Q: What does DFT-r2SCAN give for La replacing Zr paired with Si replacing Zr (LaZr–SiZr) in baddeleyite (zirconia) (charge -1, C1 symmetry, local vibrational mode: the highest of 3, mainly a stretch of O-Si) (remark: its lab check passed, but had no case like this)?
A: The isotope shift of the harmonic wavenumber (³⁰Si in place of ²⁸Si at the defect's Si) is -5.8 cm-1 and the isotope shift of the harmonic wavenumber (¹⁸O in place of ¹⁶O at an O 1.62 Å from the defect's Si) is -37.8 cm-1.

Q: What does DFT-r2SCAN give for a vacant N site paired with an interstitial H atom (Va$_{N}$–H$_{i}$) in wurtzite aluminum nitride (charge -2, Cs symmetry, local vibrational mode: the highest of 3)?
A: The isotope shift of the harmonic wavenumber (D in place of the defect's H) is -607.2 cm-1 and the harmonic H/D wavenumber ratio (D in place of the defect's H) is 1.402.